Crystal & Space group & Case & Theory & Remark & Result & expt. \\
\hline
6H-carborundum & P63mc & uniaxially strained by +0.5% along [11-20] & WC & - & calculated direct gap Eg,dir 3.037 eV & unstrained SiC (cubic, F-43m): smallest direct gap 6.0 eV (300 K) \\
orthorhombic tungsten molybdenum oxide WMoO5 & Amm2 & biaxial ε∥ = +2.4%, (001) plane & revTPSS & - & N(E) within ~0.2 eV of EF 0.408 states/eV per atom & - \\
monoclinic GaAl3Sb2As2 & Pm & uniaxially strained by -1% along [010] & PET-OMat-S (machine-learned potential) & without LO-TO splitting & highest phonon wavenumber at q = 0 (without LO–TO splitting) 338 cm^-1 & - \\
rhombohedral Fe-Co-Ni compound Fe2Co2Ni & R3m & - & EAM (force field) & - & shear modulus (VRH average) 47.55 GPa; isotropic Young's modulus in the Voigt–Reuss–Hill (VRH) scheme 128.7 GPa; elastic constant C11 256.7 GPa; elastic constant C12 108.5 GPa; elastic constant C13 76.56 GPa; elastic constant C33 276.3 GPa & - \\
rhombohedral SrAg4AsSb & R3m & uniaxially strained by -1.6% along [0001] & DFT-PBEsol & - & volume 21 Å³/atom & - \\
rhombohedral Mg2TiSiO6 & R3 & uniaxially strained by -2.4% along [11-20] & DFT-PBEsol & doubtful & hole effective mass mh* harmonically averaged over directions 1.826 m0 & - \\
tetragonal cesium cobalt zinc chloride Cs6CoZnCl10 & I-42m & uniaxially strained by -1.6% along [110] & DFT-PBEsol & doubtful & calculated energy gap 1.0 eV & - \\
Cd4SeTe3 & Cm & - & PW91 & - & volume 35 Å³/atom & - \\